Calculated properties

HfGe3O8 in P2/m, Ag substituting for Ge (site 2 of 2), 1 in 12 | hybrid DFT (HSE06) | substitution energy: 7.67 eV
HfLa$_{4}$As$_{5}$ in I4, No. 79, (100) surface plane, slab thickness = 9.4 Å | DFT (r2SCAN) | density of states within about 0.2 eV of the Fermi level: 0.373 states/eV per atom
CrTi$_{3}$Zr$_{2}$N$_{6}$ in Amm2, No. 38, V$_{\mathrm{N}}^{×}$ center (site 3 of 6), 24-atom host supercell | hybrid DFT (HSE06) | density of states within about 0.4 eV of the Fermi level: 0.269 states/eV per atom | spin polarisation near the Fermi level: -1.97 % | net spin moment of the cell: 5.922 μB | largest spin moment on one atom: 2.757 μB
HfNAt, 2D slab | r2SCAN+D3(BJ) | electron affinity: 3.73 eV
SnInHf$_{4}$ in P4/mcc, No. 124, (101) surface plane, slab thickness = 6.5 Å | DFT (r2SCAN) | density of states within about 0.2 eV of the Fermi level: 0.908 states/eV per atom
Al$_{3}$Pt$_{2}$ in P-3m1, No. 164, Sc$_{\mathrm{Al}}$ center (6-fold site), sublattice concentration 1/18 | DFT (PBEsol) | substitution energy: 0.11 eV
Pt$_{3}$Rh$_{8}$ in C2/m, No. 12, Fe$_{\mathrm{Rh}}$ center (site 1 of 4), sublattice concentration 1/24 | DFT (r2SCAN) | density of states within about 0.4 eV of the Fermi level: 1.378 states/eV per atom | spin polarisation near the Fermi level: 2.53 % | net spin moment of the cell: 4.751 μB | largest spin moment on one atom: 3.490 μB
Sn$_{2}$GeS$_{2}$Se$_{4}$ in C2/m, No. 12, 2D slab, number of layers: 2 | r2SCAN+D3(BJ) | cleavage energy: 0.33 J/m²